DFT results

The (311) surface plane of cubic AgGa5O8 (F-43m) was studied in r2SCAN+rVV10, where its surface energy equals 1.04 J/m^2.
triclinic MnTaO4 (P-1) was studied in r2SCAN, where its magnetization M equals 0.00 μB per atom.